compound  symmetry  system  functional  remark  result  measured
Sn2Ge2Se5S3  -  2D slab, ε_biax = -2.4% in plane  PBEsol  -  calculated minimum vertical band gap 0.231 eV  -
MnB2 (manganese diboride)  #191  -  PBEsol  not the ground state  magnetic moment per atom 0.57 μB per atom  saturation moment per atom = 0.19 μB (per Mn atom, corrected for Mn3B4 impurity)
InGaAl4As6  #156  -  PET-OMat-S (machine-learned potential)  -  atomic volume 24.5 Å³ per atom  -
ordered Mg0.5Cd0.5Te  #31  -  PBE  -  mass density 4.591 g/cc; average nearest-neighbour interatomic distance 2.830 Å; lattice constant a 4.653 Å; cell length b 8.018 Å; lattice constant c 7.599 Å; avg. NN distance at the Cd site (4 neighbors) 2.868 Å  -